Crystal & Space group & Case & Functional & Remark & Electromigration wind-force coefficient K, Z*$_{wind}$ × ρ, with j parallel to the jump vector (negative = force in the direction of electron flow) [micro-ohm cm] \\
\hline
Ag & Fm$\bar{3}$m, No. 225 & Pt solute–vacancy exchange jump into a neighboring Ag site, 2.9 Å jump with fractional vector 0, 0.5, 0.5 & PBEsol + a wind-force scattering model & the same calculation in r2SCAN missed its lab check & -221 \\
Ni3Si & Pm-3m & jump of one host Ni atom into a neighboring Ni vacancy, 2.45 Å jump with fractional vector 0.5, 0, 0.5 & PBEsol + a wind-force scattering model & the same calculation in r2SCAN missed its lab check; may be far off, as the crystal has few carriers; not relaxed in its magnetic state; its sign is often wrong in transition metals & -71 \\
hafnium silicide (HfSi$_2$) & Cmcm, No. 63 & hop of a host Hf atom into an adjacent Hf vacancy, 3.64 Å jump with fractional vector 0, 0, -1 & LAK + a wind-force scattering model & the same calculation in r2SCAN missed its lab check; another atom leaves its site on the way; its sign is often wrong in transition metals & -46 \\
intermetallic NiAl & Pm$\bar{3}$m, No. 221 & hop of a host Ni atom into an adjacent Ni vacancy, 2.86 Å jump with fractional vector 1, 0, 0 & RPBE + a wind-force scattering model & the same calculation in r2SCAN missed its lab check; its sign is often wrong in transition metals & -150 \\